DFT results

formula & system & functional & result \\
\hline
gaseous SnCl2(CO) & - & PBE0-D3(BJ) & r(Sn-Cl) between the central atom and the ligand 2.386 Å; r(Sn-C) between the central atom and the ligand 2.808 Å; intrinsic atomic orbital charge on the central Sn 0.73 e; Bader partial charge on the Sn centre 1.22 e \\
gaseous SnClBr2⁺ & singlet, cation of: dibromochlorotin & ωB97X-D3(BJ) & Sn–Cl distance 2.225 Å; centre-to-ligand Sn–Br distance 2.354 Å; Br–Sn–Br angle 122 degrees; Br–Sn–Cl valence angle 119 degrees \\